At the SevenNet-l3i5 (machine-learned potential) level, MgInCH (space group P4/mmm) shows a lowest Γ-point phonon frequency excluding acoustic modes (imaginary reported as negative) of -423.9 1/cm.

At the r2SCAN+rVV10 level, TaWMo2Si8 (space group Cmm2, orthorhombic) (at 6 GPa) shows a calculated energy gap of 0.00 eV.